Calculated properties

Q: What does DD-PBE0 on HSE06 geometries give for a Mg atom occupying a Si lattice site neighboring a Be atom occupying a Si lattice site (MgSi–BeSi) in 4H-silicon carbide (4H polytype, charge -1, spin 1/2, on the hexagonal site of Si and the hexagonal site of Si, about C1 symmetry, nucleus: C with 3 Si at 1.85 to 1.87 Å and 1 Mg at 2.17 Å, with the most spin) (remark: may be spin-contaminated)?
A: The isotropic ¹³C hyperfine coupling a is 37.5 MHz, the axial ¹³C hyperfine coupling b (A∥ = a + 2b) is 45.6 MHz and the net spin on the atom (in its Voronoi cell) is 0.475 electrons.

Task: estimate the DD-PBE0 on HSE06 geometries result for a substitutional Pd dopant (PdC) in diamond (carbon) (charge +1, spin 1/2, about C3v symmetry, nucleus: C with 3 C at 1.48 to 1.51 Å and 1 Pd at 1.85 Å, 3.11 Å from the atom with the most spin, mean of 3 alike).
Answer: isotropic ¹³C hyperfine coupling a 2.68 MHz, axial ¹³C hyperfine coupling b (A∥ = a + 2b) 3.62 MHz and net spin on the atom (in its Voronoi cell) 0.030 electrons

Task: estimate the DD-PBE0 on HSE06 geometries result for C on O's site next to Si on Zr's site in monoclinic ZrO2 in P21/c (charge -1, spin 1/2, on the O site with 4 Zr at a mean 2.21 Å, about C1 symmetry, nucleus: C with 1 Si at 1.86 Å and 3 Zr at 2.35 to 2.57 Å, part of the defect and with the most spin) (remark: this charge is never the stable one).
Answer: isotropic ¹³C hyperfine coupling a 46.0 MHz, axial ¹³C hyperfine coupling b (A∥ = a + 2b) 59.1 MHz and net spin on the atom (in its Voronoi cell) 0.713 electrons